Calculated properties

We ran PBEsol on r²SCAN geometries on Ca on Al's site at the intrinsic stacking fault on (111) in AlAs in F-43m (charge -1) (remark: not checked against measurements) and found that its dopant segregation energy at the site closest to the fault plane, taken from the side of the polar fault with the lower dopant energy, negative values meaning segregation is favored is -0.112 eV.
When Mg-Zr co-doped wurtzite GaN with 16.7% Mg and 16.7% Zr on the cation sites ((0001) film at 0% biaxial strain, one quasi-random Ga32Mg8Zr8N48 cell) is calculated with r²SCAN+rVV10 (remark: not checked against measurements), the v$_{L}$ along c at constant D is 7.09 km/s.